Calculated properties

| Compound | Symmetry | System | Functional | Work function [eV] |
|---|---|---|---|---|
| Ti2TaAl9(1 0 0) slab | C2/m | 6.8 Å thick film | DFT-HSE06 | 4.42 |